Computed values

compound & space group & system & functional & remark & result & observed \\
\hline
ZrGe & Pnma, no. 62 & external pressure of 8 GPa & SCAN & - & density of states within about 0.2 eV of the Fermi level 0.205 states/eV per atom & - \\
ZrTaHf₆ & Amm2, no. 38 & - & r²SCAN & - & formation energy 0.10 eV per atom & - \\
L10 PtNi & - & - & SCAN & - & magnetic moment 0.67 μB per atom & PtNi (disordered, Fm-3m): saturation moment per atom = 0.25 μB (disordered, vibrating sample magnetometer) \\
SrCuSn & P6₃/mmc, no. 194 & - & MS0 & - & density of states within about 0.2 eV of the Fermi level 0.766 states/eV per atom & - \\
Ba₃In₂O₆ & I4/mmm, no. 139 & (001) plane strained biaxially by -2.4%, remaining dimensions unchanged & PBEsol & - & onset of strong absorption (10 per μm) 3.749 eV; refractive index at 589 nm 2.195; extinction coefficient at 589 nm 0.369; refractive index at 193 nm 2.422; extinction coefficient at 193 nm 1.128 & - \\
Zr₅Rh₄Co & P4/mmm, no. 123 & - & vdW-DF & - & calculated band gap 0.00 eV & - \\
Ta₂MnAu₉ & P4/mmm, no. 123 & - & r²SCAN & doubtful & lowest optical phonon at the zone centre (negative if imaginary) 10.27 cm⁻¹ & - \\
Ag₂AuIn & P4/mmm, no. 123 & lattice fixed to that of Ni₂AuIn & PET-OMat-S (machine-learned potential) & - & bulk modulus 312 GPa & - \\